DFT results

one W atom on free-standing pristine monolayer 1H-MoS2, at 4% biaxial tension (at the transition state for passing through) was studied in r2SCAN+rVV10, where its distance from the sheet's mid-plane equals 1.50 Å, its Bader charge of W equals 1.00 e, its Hirshfeld moment of W equals 0.00 μB, its net spin moment equals 0 μB, its shortest W-S distance equals 2.29 Å and its shortest W-Mo distance equals 2.37 Å.
one indium atom on an unsupported 1T-ZrS2 monolayer with two sulfur vacancies, one on each side, at the closest possible distance was studied in RPBE on r2SCAN+rVV10 geometries (remark: the same calculation in r2SCAN+rVV10 missed its lab check; the empty opening is metastable), where its binding energy (at its deepest site, against the free atom, positive if bound) equals 1.70 eV, its energy relative to the free atom (at the transition state for passing through) equals -0.19 eV, its energy relative to an adatom on the pristine sheet (at its deepest site) equals 0.29 eV and its energy relative to an adatom on the pristine sheet (at the transition state for passing through) equals 1.81 eV.